r2SCAN+rVV10 gives tetragonal Cd2SnSiAs4(110) surface (I-4) (terminated by CdSiAs2 over As, from the bulk band edges) a conduction band minimum below the vacuum level of 4.68 eV. HSE06 hybrid DFT gives rhombohedral ordered Mg0.5Cd0.5O(10-17) surface (R-3m) (terminated by a half layer of O over Cd, from the bulk band edges) a conduction band minimum below the vacuum level of 3.28 eV.